{"compound": "NbAgIrCu", "space_group": "Pmmm", "method": "mBEEF", "density of states within about 0.4 eV of the Fermi level [states/eV per atom]": 0.759}
{"compound": "Ca₂Pd₄SnGeSi₂", "space_group": "P4mm", "system": "(1,1) superlattice", "method": "PBEsol", "density of states within about 0.4 eV of the Fermi level [states/eV per atom]": 0.506}
{"compound": "HfPdNiZn", "space_group": "F4̄3m", "method": "r2SCAN", "density of states within about 0.4 eV of the Fermi level [states/eV per atom]": 0.585}
{"compound": "ordered Hf₀.₅Ti₀.₅Ir", "space_group": "Pmma", "system": "(2,2) superlattice", "method": "r2SCAN", "density of states within about 0.4 eV of the Fermi level [states/eV per atom]": 0.758}
{"compound": "ZrScCu₂Si₂", "space_group": "P2₁/m", "system": "(1,1) superlattice", "method": "r2SCAN", "density of states within about 0.4 eV of the Fermi level [states/eV per atom]": 0.431}
{"compound": "W₂IrRh", "space_group": "Pmma", "system": "(1,1) superlattice", "method": "r2SCAN", "density of states within about 0.4 eV of the Fermi level [states/eV per atom]": 0.673}
{"compound": "ScZrP₂", "space_group": "R3̄m", "method": "rSCAN", "density of states within about 0.4 eV of the Fermi level [states/eV per atom]": 0.348}
{"compound": "VCrPt₂", "space_group": "P4/mmm", "system": "(2,2) superlattice", "method": "PBEsol", "density of states within about 0.4 eV of the Fermi level [states/eV per atom]": 1.023, "spin polarisation near the Fermi level [%]": 15.55, "largest spin moment on one atom [μB]": 0.636}
{"compound": "ScPtPdZn", "space_group": "I-4m2", "method": "LDA", "density of states within about 0.4 eV of the Fermi level [states/eV per atom]": 0.409}
{"compound": "3R-NbS₂", "space_group": "R3m", "method": "GFN1-xTB (tight binding)", "density of states within about 0.4 eV of the Fermi level [states/eV per atom]": 0.949}
{"compound": "Hf₄MnFeIr₂", "space_group": "P4/mmm", "system": "(1,1) superlattice", "method": "LAK", "density of states within about 0.4 eV of the Fermi level [states/eV per atom]": 0.300, "spin polarisation near the Fermi level [%]": 36.01, "largest spin moment on one atom [μB]": 1.903}
{"compound": "ZrTaSiGe₃", "space_group": "Pmm2", "system": "(1,1) superlattice", "method": "SCAN", "density of states within about 0.4 eV of the Fermi level [states/eV per atom]": 0.463}